Simulation summary

formula; space group; theory; remark; orientationally averaged effective hole mass (harmonic average) [m0]
NaAlO₂; P6₃/mmc; LDA; doubtful; 1.057